Calculated properties

DFT-PBEsol gives orthorhombic Ga₃AsSb₂ (Imm2) (remark: without LO-TO splitting) a highest zone-center phonon of 251 cm-1.